Compound	Space group	System	Theory	Remark	ΔE_sub [eV]
Sc4PtAu2Zn	R-3m	Ga dopant on a Pt site (GaPt), site fraction 1/4	r²SCAN	-	1.5
lutetium(III) hydride	P-3c1	Ba dopant on a Lu site (BaLu), site fraction 1/6	r2SCAN+SOC	-	3.9
ZnTiNb2O8	P2	Cd dopant on a Zn site (CdZn), site fraction 1/4	r²SCAN	-	0.7
CaZrIr4Si4	P4/mmm	Bi dopant on a Si site (BiSi) (site 2 of 2), site fraction 1/16	r²SCAN	-	3.1
Mg2Cd3HgS6	Cm	Bi dopant on a S site (BiS) (next to 3 Cd and 1 Mg), site fraction 1/18	r2SCAN+rVV10	doubtful: it includes the strain energy of another functional's geometry	3.7
YTaN2	R-3m	S dopant on a N site (SN), site fraction 1/14	LDA	doubtful: it includes the strain energy of another functional's geometry	2.3
ScCo4Al8	Immm	Cd dopant on an Al site (CdAl) (next to 5 Al, 4 Co and 1 Sc), site fraction 1/16	PET-OMAD-S (machine-learned potential)	-	1.2
WPt8	I4/mmm	Ag dopant on a Pt site (AgPt) (next to 10 Pt and 2 W), site fraction 1/24	SevenNet-l3i5 (machine-learned potential)	-	0.6
φ-Mn3Al10	-	Co dopant on an Al site (CoAl) (12-fold site), site fraction 1/20	HSE06	doubtful	-0.7
Sc2CoPt3Si4	P-4m2	As substituting for Si (site 3 of 3), 1 in 16	HSE06	doubtful: it includes the strain energy of another functional's geometry	0.5
BaPr2CuO5	P4/mbm	F dopant on an O site (FO) (4-fold site), site fraction 1/20	r²SCAN	doubtful: it includes the strain energy of another functional's geometry	-1.3
beta-PbO2	P42/mnm	Nb substituting for Pb, 1 in 8	LDA	-	-7.2
SrMn2Sb2	P-3m1	S dopant on a Sb site (SSb), site fraction 1/12	r²SCAN	-	-0.6
ilmenite-type magnesium metagermanate	R-3	Ni dopant on a Mg site (NiMg), site fraction 1/8	WC	doubtful: it includes the strain energy of another functional's geometry	4.6
Zn3Ga2Se6	R3	Sb dopant on a Se site (SbSe) (site 1 of 4), site fraction 1/18	LDA	doubtful: it includes the strain energy of another functional's geometry	2.2
Sr2Pd3CuSb4	P-4m2	Bi dopant on a Sb site (BiSb) (site 3 of 3), site fraction 1/16	PBEsol	-	0.5